Crystal, Space group, Theory, Result
cubic Fr₂RbCmCl₆, Fm3̄m, r2SCAN+rVV10, band center ε_3p − E_VBM of occupied Cl states -1.44 eV
orthorhombic K₂Ge₃As₃, Pnnm, r2SCAN+rVV10, band center ε_4s − E_VBM of occupied As states -10.26 eV; 4p-projected electron count per As site in the occupied bands 3.7; band center ε_4p − E_VBM of occupied As states -2.40 eV
trigonal KLi₂CeSb₂, P3̄m1, r2SCAN+rVV10, band center ε_5s − E_VBM of occupied Sb states -8.52 eV; 5p-projected electron count per Sb site in the occupied bands 4.3; band center ε_5p − E_VBM of occupied Sb states -1.64 eV
monoclinic KPuBr₅, C2/c, r2SCAN+U, band center ε_4p − E_VBM of occupied Br states -1.28 eV
tetragonal AgZn₂AlS₄, I4̄2m, r²SCAN, band center ε_3p − E_VBM of occupied S states -2.85 eV
CsKSnTeSe2, P-1, r2SCAN+rVV10, band center ε_4p − E_VBM of occupied Se states -1.12 eV
K3PaSn2Te6, C2/m, r2SCAN+rVV10, band center ε_5s − E_VBM of occupied Sn states -5.49 eV; 5p-projected electron count per Sn site in the occupied bands 1.8; 5s-projected electron count per Te site in the occupied bands 1.7; band center ε_5s − E_VBM of occupied Te states -10.49 eV; 5p-projected electron count per Te site in the occupied bands 4.6; band center ε_5p − E_VBM of occupied Te states -1.93 eV
trigonal CsHoMnCl₆, P312, r2SCAN+U+rVV10, band center ε_3p − E_VBM of occupied Cl states -2.02 eV
orthorhombic Ag₂Te₂S₅, Ima2, r2SCAN+rVV10, band center ε_3p − E_VBM of occupied S states -2.86 eV
BaErAgS3, C2/m, r²SCAN, band center ε_3p − E_VBM of occupied S states -2.55 eV
orthorhombic silver bismuth selenide, Fdd2, r2SCAN+rVV10, band center ε_4p − E_VBM of occupied Se states -2.96 eV
rhombohedral Rb₃Tl₃PuBr₈, R3̄m, r2SCAN+U, band center ε_6d − E_VBM of occupied Pu states -5.22 eV; 5f-projected electron count per Pu site in the occupied bands 6.0; band center ε_5f − E_VBM of occupied Pu states -0.33 eV; 4p-projected electron count per Br site in the occupied bands 5.5; band center ε_4p − E_VBM of occupied Br states -4.86 eV
monoclinic C₆H₉BBr₃P, P2₁/c, r2SCAN+rVV10, band center ε_4p − E_VBM of occupied Br states -1.33 eV
triclinic RbAcSn₂Br₈, P1̄, r2SCAN+rVV10, band center ε_5s − E_VBM of occupied Sn states -4.62 eV; 5p-projected electron count per Sn site in the occupied bands 1.5; 4p-projected electron count per Br site in the occupied bands 5.4; band center ε_4p − E_VBM of occupied Br states -1.78 eV
orthorhombic Ba₂SnS₄, Pna2₁, r2SCAN+rVV10, band center ε_3p − E_VBM of occupied S states -1.38 eV
SrIn2Se2S2, Cccm, r2SCAN+rVV10, band center ε_3p − E_VBM of occupied S states -1.78 eV